Simulation summary

At the HSE06-D3(BJ)//r2SCAN+rVV10 level, SiCl4 adsorbed on non-crystalline Si3N4 with 4.3 surface NH2 and 4.3 surface NH per square nanometer (1.16 nm² supercell) (remark: not checked against measurements; includes a surface proton's move; one patch of a glass that a learned potential made; the slab has a lower form) shows an adsorption energy for molecular (undissociated) adsorption, negative if favourable of -1.34 eV.

According to r2SCAN on r2SCAN+rVV10 geometries, a Cl atom (bonded to Si, and to Ir of the surface; one of 3 alike) of intact adsorbed SiCl4 on bare Ir(111) (coverage 0.98 per nm²) (remark: at best metastable, as a reacted form is lower) has a ground-state QTAIM charge of Cl of -0.53 e, a Bader charge of Cl with the core hole (hole charge included) of -0.03 e and a Bader electrons gained by the adsorbate upon core-hole creation (overestimates the charge transfer) of 0.73.

According to HSE06 ΔSCF on r2SCAN+rVV10 geometries, a Si atom (in Cl2HSi; bonded to H and 2 Cl, and to O of the surface) of reacted SiHCl3 (split into Cl2H2OSi (with OH from the slab, with no bond to the surface) and Cl (on Al)) on Al2O3 (amorphous, 7.2 surface OH per nm²) (surface coverage 0.90 nm⁻²) (remark: its lab check passed, but had no case like this; one small patch, and a learned potential made the glass; the surface is metastable, as it has a lower form; other products may be lower) has an EB(Si 2p3/2) (adsorbate-free surface E_vac = 0, calibrated to one experimental line) of 108.08 eV.

According to r2SCAN-D4//ωB97X-D3(BJ), gaseous SnH⁻ (triplet, anion of: tin monohydride) (remark: the singlet is spin-contaminated, so the true gap is probably about twice this) has a relative electronic energy of the singlet (triplet = 0) of 0.20 eV.

At the optB88-vdW//rev-vdW-DF2 level, CH3CHCH2(ads) → CH2CHCH2(ads) + H(ads) on the Cu(111) surface (remark: not checked against measurements) shows a ΔE_rxn (species adsorbed separately) of 0.40 eV.

According to r2SCAN meta-GGA, an O atom (bonded to 1 In and 2 Ga; 3.60 Å from the defect) at an O vacancy (charge +2; the missing O was bonded to 2 In and 1 Ga; nearest metals In at 2.0 Å, In at 2.4 Å, Ga at 2.6 Å, Ga at 3.0 Å and Ga at 3.4 Å) in amorphous InGaZnO_x (In/Ga/Zn molar ratio 3/2/1) (remark: not checked against measurements; a learned potential made the glass; without the cell's charged background, about 0.2 eV higher per unit of positive charge; with the core hole its sign may differ) has an initial-state O 1s binding energy relative to the average for oxygen in the defect-free film of 0.85 eV and a defect-induced initial-state shift in the O 1s binding energy of the same atom of -0.09 eV.

At the ωB97M-V//ωB97X-D3(BJ) level, dissociative electron capture by gaseous AlBr3(CO) to form atomic bromine and AlBr2(CO)⁻ (a loose cluster of fragments) (remark: not checked against measurements) shows a 0 K thermochemical threshold energy of 1.92 eV.

At the PBEsol ΔSCF on r2SCAN+rVV10 geometries level, an N atom (in a molecule with no bond to the surface; bonded to H, N and C; donating an H bond to O) of intact adsorbed benzotriazole on amorphous SiO2 with 4.1 Si-CH3 per nm² (coverage 0.69 per nm²) (remark: not checked against measurements; one small patch, and a learned potential made the glass) shows a core-level N 1s binding-energy shift (relative to N bonded to H, C and N in gaseous benzotriazole) of -1.54 eV.

According to r2SCAN meta-GGA, an O atom (bonded to 1 In, 2 Ga and 1 Zn; 3.57 Å from the defect) at an O vacancy (charge +2; the missing O was bonded to 3 Ga; nearest metals Ga at 2.0 Å, Ga at 2.1 Å, Ga at 2.2 Å, Zn at 2.7 Å and Zn at 3.1 Å) in amorphous In-Ga-Zn oxide (In:Ga:Zn = 1:2:1) (remark: not checked against measurements; a learned potential made the glass; without the cell's charged background, about 0.2 eV higher per unit of positive charge; with the core hole its sign may differ) has an initial-state O 1s binding energy relative to the average for oxygen in the defect-free film of -0.09 eV and a defect-induced initial-state shift in the O 1s binding energy of the same atom of -0.21 eV.

According to r2SCAN meta-GGA, interstitial H in amorphous In-Ga-Zn-O with an In:Ga:Zn atomic ratio of 2:1:2 (q = +1, hydroxyl, r(O–Zn) = 1.94 Å, r(O–In) = 2.06 Å, r(H···O) = 1.67 Å for the next-nearest O) (remark: a learned potential made the glass; this method's wavenumbers just missed their lab check) has a harmonic O-H stretching frequency of 3381 cm-1, an O-H bond length of 0.979 Å and a q_Bader(H) of 0.61 e.

At the HSE06 hybrid DFT level, a Hf atom (bonded to 6 O at 2.03 to 2.20 Å; 1.7 Å into the amorphous HfO2 from the interface) in a stack of HfO2 on the In-terminated (001) face of InAs (remark: one small model of the interface) shows an IAO partial charge on Hf in the ground state of 1.58 e.

According to LAK on r2SCAN geometries, an O atom (bonded to 3 In and 1 Zn; 3.88 Å from the defect) at interstitial H (charge -1; as H on metal; nearest metals In at 1.8 Å, Zn at 2.2 Å, Zn at 2.9 Å, Zn at 2.9 Å and Ga at 3.1 Å) in amorphous InGaZnO_x (In/Ga/Zn molar ratio 1/3/2) (remark: such values missed their lab check; a learned potential made the glass; usually not the lowest form at this charge; includes a lasting rearrangement of the glass) has an oxygen-17 quadrupolar coupling C_Q of -2.11 MHz.

At the ωB97M-V/SMD//B3LYP-D4 with no outer waters level, the aqueous conversion of [Y(OH)2(H2O)5]⁺ (capped octahedral, singlet) to [Y(OH)2(H2O)4]⁺ (octahedral, singlet) (mass-balanced with liquid-phase water) (remark: not checked against measurements) shows a standard Gibbs free energy change at 25 °C of 2.5 kJ/mol.

According to B3LYP-D4/C-PCM with no outer waters, the water-solvated [WO(C4H4O6)(OH)2(H2O)] complex (distorted octahedral, singlet, ligand bound by 1 alcohol O and 1 carboxyl O, protonated at alcohol O and carboxyl O; ligand, in any protonation state: L-tartrate) has a bond length from W to the ligand's alcohol O of 1.935 Å, a W–O(carboxyl) distance of 2.061 Å, a tungsten–oxo bond distance of 1.713 Å, a shortest W–OH bond length of 1.889 Å, a length of the longest tungsten–hydroxide bond of 1.899 Å and a length of the W–O(aqua) bond of 2.360 Å.

According to rev-vdW-DF2, the reaction Ta(HN(CH3)2)(N(CH3)2)2N* → Ta(N(CH3)2)2N* + HN(CH3)2* on N-terminated ε-TaN(10-11) has a stretched Ta-N bond length in the TS geometry (bond breaking) of 4.09 Å, a ν‡ (magnitude of the imaginary frequency, fixed slab) of 81 cm-1, a net Bader charge on the adsorbate in the activated complex of -0.29 e and a zero-point energy correction to the forward activation energy of -0.06 eV.

According to CCSD(T)//ωB97X-D3(BJ), the gas-phase protolysis MoO2Cl2 + HN(CH3)2 → MoO2(N(CH3)2)Cl + HCl (remark: the same calculation in ωB97M-V missed its lab check on transition metals' reaction enthalpies) has a H(products) − H(reactants) at 298 K of 4.5 kJ/mol.

At the PBEsol on r2SCAN+rVV10 geometries level, a free-standing rutile (P42/mnm) GeO2(101) slab with 6 cation layers (2×1 in-plane cell, uptake of 5 H2O per face per 46 Å²) (remark: not checked against measurements) shows a 0 K formation energy E_f relative to bulk rutile (P42/mnm) and H2O(g) of -190.3 meV per cation.

According to r2SCAN+rVV10, isolated In atom on free-standing monolayer octahedral (1T) PtSe2 with one Pt site vacant (at the highest point of the minimum-energy path through the sheet) has a deformation energy of the sheet of 2.40 eV.

According to optB88-vdW//rev-vdW-DF2, C6H6* on Ru(10-15) (remark: the same calculation in rev-vdW-DF2 missed its lab check) has an adsorption energy E_ads (negative = bound) of -2.37 eV and a formation energy with CH4(g) and H2(g) as reference states of 3.91 eV.

At the r2SCAN+rVV10 level, antipolar orthorhombic (Pbca) HfO2 with Sr on 3.12% of the cation sites and compensating vacancies on 1.56% of the O sites (clamped to the polar phase's (111) plane at 0% biaxial strain, in its own lowest orientation, one quasi-random Hf31SrO63 cell) shows an average Bader charge of Sr of 1.60 e, an average Bader charge of Hf of 2.73 e and an average Bader charge of O of -1.37 e.

At the r2SCAN+rVV10//rev-vdW-DF2 level, Rh(acac)3 adsorbed on Si-terminated MnP-type RhSi(011) (axes b < a < c) precovered with 2.5 N(CH3)2 per nm² (1.58 nm² cell, acac: acetylacetonate) (remark: the same calculation in rev-vdW-DF2 missed its lab check on clean surfaces) shows an adsorption energy E_ads (negative = bound) of -1.27 eV.

According to ωB97M(2)//PBE0-D3(BJ), the gas-phase reaction Si(OEt)4 + NH3 → Si(NH2)(OEt)3 + EtOH (remark: not checked against measurements) has a molar enthalpy of reaction, Δ_rH_m, at 298 K of 51.3 kJ/mol.

According to CCSD(T)//ωB97X-D3(BJ), gaseous NMe (name: methylnitrogen) (remark: not checked against measurements) has a vertical IP of 11.04 eV and an IE_ad (rearranged cation structure) of 7.60 eV.

According to HSE06 on r2SCAN geometries, an O atom (neighbours Zn at 1.90 Å (which has 4 O), In at 2.02 Å (4 O), In at 2.18 Å (6 O); 2.43 Å from the defect) at interstitial H (charge 0; as H on metal; nearest metals Zn at 1.8 Å, In at 2.4 Å, Zn at 2.6 Å, In at 2.7 Å and Zn at 2.8 Å) in amorphous InGaZnO4 of low density (5.24 g/cm³) (remark: a learned potential made the glass; the structure isn't a minimum in HSE06; this form is never the stable one in HSE06) has a contact hyperfine parameter for O-17 of -16.4 MHz, a principal ¹⁷O HFCC (smallest in magnitude) of 13.2 MHz, a principal ¹⁷O hyperfine coupling constant of intermediate magnitude of 13.4 MHz and a ¹⁷O hyperfine tensor eigenvalue of greatest magnitude of -75.8 MHz.

At the r2SCAN-D4//ωB97X-D3(BJ) level, the C2F3⁺ + Br + 2e⁻ channel in electron ionization of gaseous C2F3Br (parent molecule: bromotrifluoroethylene) (remark: a ground state's spin is unsure) shows a 0 K thermochemical threshold energy of 13.11 eV.

At the r2SCAN-D4//ωB97X-D3(BJ) level, the gas-phase dissociative electron attachment e⁻ + IrCp(CO)(py) → IrCp(py)⁻ (rearranged) + CO (py: pyridine) (remark: not checked against measurements) shows a 0 K thermochemical threshold energy of 1.39 eV.

At the PBEsol + dilute-defect thermodynamics level, NbSi2 (P6222) (0.2 at.% excess Si) (remark: the same calculation in r2SCAN missed its lab check on diffusion in compounds; a lower path may exist) shows a Q_eff(V_Nb, ⟂ c, 300 °C) = E_f + Em of 5.14 eV, an apparent basal-plane diffusion activation energy at 300 °C, Nb antisite–vacancy complex mechanism, formation plus migration of 10.95 eV, an apparent basal-plane diffusion activation energy at 300 °C, Si antisite–vacancy complex mechanism, formation plus migration of 4.50 eV, an effective activation energy for divacancy-mediated diffusion in the basal plane at 300 °C (formation + migration) of 6.10 eV and a Q_eff (E_f + Em) for diffusion via Nb interstitials, ⊥ c, 300 °C of 9.13 eV.

According to optB88-vdW//rev-vdW-DF2, an adlayer of Cp on Si-terminated ZrSi2(021) (axes c < a < b) (surface cell area 1.53 nm²) (remark: not checked against measurements; at best metastable in rev-vdW-DF2; a forced packing, past saturation) has an E_f per adsorbate at 6.6 nm⁻² (average, referenced to CH4(g) and H2(g)) of 6.40 eV.

According to rev-vdW-DF2, the band of the Sb-H stretch of SbH2 bonded to Si (the higher in wavenumber of 2 such; one mode per cell) at the reacting site after the step SbH3(g) → SbH2* + H* (at the two atoms of one dimer (bare Si and bare Si)) on pristine Si(001)(2×1) (cell area 2.4 nm²) (remark: the product may have lower forms) has a harmonic frequency of 1823 cm-1.

According to RPBE//rev-vdW-DF2, Ni2Si (110) (Pnma) (outer planes as cut: Si/Ni/Ni/Ni at depths of 0.0/0.1/0.5/0.8 Å, axes: 5.0 × 3.7 × 7.0 Å) (remark: not checked against measurements) has a specific surface energy of 1.7 J m-2.

At the PBE0-D3(BJ)/SMD//B3LYP-D4 with no outer waters and a literature proton hydration energy level, the aqueous-phase conversion of [Ir(OH)5(H2O)]⁻ to [Ir(OH)6]²⁻ with release of H⁺ (remark: the same calculation in ωB97M-V/SMD missed its lab check; the method's mean absolute error on like measurements is 4.1 log units) shows an acidity constant pK_a at 25 °C of 12.9.

According to r2SCAN meta-GGA, a peroxide-type STH defect (q = +2) in a-InGaZnO (In/Ga/Zn = 4/2/3) (residing within a few Å of an O atom with states at the top of the valence band, original first shell: 1 Zn at 1.90 Å, 2 In at 2.04 and 2.17 Å) (remark: a learned potential made the glass; not checked against measurements, and a related check on crystals missed; a single hole may be bound too weakly; one site in one model; the holes would rather be in the valence band) has a correlation energy U of -0.34 eV.